DFT results

Formula	System	Theory	Remark	Result
hydroxylated m-HfO2(-111) (2.3 terminal OH, 2.3 bridging OH and 2.3 H2O nm⁻²)	reaction O-H* + BCl3 → O-BCl2* + HCl (first ligand exchange), in-plane supercell area of 1.31 nm²	HSE06-D3(BJ)//r2SCAN+rVV10	other bonds change too	calculated transition-state bandgap of the thin slab with surface states included 5.49 eV
Si–O bond-breaking reaction of the SiO2 model cluster Si(OH)F2-OSi(OH)3 with HF and H3PO4 in water	extra explicit H2O: 3, etchant: 1 mol/L, preassociated, mechanism: associative	ωB97M-V/SMD//B3LYP-D4	this method missed its lab check	electronic energy of the entrance-channel complex relative to the separated-reactant asymptote -55.7 kJ mol⁻¹; electronic energy of TS1 (Si–F bond formation and H transfer) relative to the separated reactants -38.2 kJ mol⁻¹; Eel(INT1, adduct) − Eel(separated reactants) -77.9 kJ mol⁻¹; electronic energy of the second saddle point (H transfer) relative to the separated-reactant asymptote -42.8 kJ mol⁻¹; ΔE_elec of INT2 (adduct) vs. separated reactants -45.3 kJ mol⁻¹; relative electronic energy of TS3 (Si-O scission, separated reactants set to zero) -43.2 kJ mol⁻¹
bixbyite In2O3	nickel interstitial defect, charge state +2, 2 unpaired electrons, free-carrier scattering neglected, defect concentration 1 × 10²⁰ cm⁻³	PBEsol (partly with r2SCAN force constants) + T-matrix and Boltzmann transport	the same calculation in r2SCAN missed its lab check on dopants that give free carriers; the defect's scattering is probably a little low; leaves out scattering by the defect's spin or reorientation	phonon heat conductivity at a temperature of 200 K 16.3 W/m-K; phonon heat conductivity at a temperature of 400 K 7.97 W/m-K; phonon heat conductivity at a temperature of 600 K 5.53 W/m-K
β-Si3N4(0001) terminated with 6.0 NH2 and 6.0 NH groups per nm²	reaction N-H* + GeH4 → N-GeH3* + H2 (first ligand exchange), in-plane supercell area of 1.50 nm²	r2SCAN+rVV10	-	energy of the slab's highest occupied state with respect to vacuum prior to reaction -4.24 eV; pre-reaction slab LUMO (vs. vacuum) -0.54 eV; out-of-plane dipole moment change per cell from the starting surface to the transition state (outward positive) -0.45 e Å